{"formula": "SF6 on bare beta-Ga2O3(010)", "case": "molecular adsorption, coverage 0.73 nm⁻²", "xc": "r²SCAN+rVV10", "remark": "the surface is metastable, as it has a lower form", "shortest bond from adsorbate F to surface Ga [Å]": 2.46, "largest change in S-F bond length on adsorption [Å]": 0.031}